Computed values

Ti6SiAs2 (P-62m, No. 189)
functional: r²SCAN
electronic density of states at the Fermi level N(E_F): 0.31 per eV per atom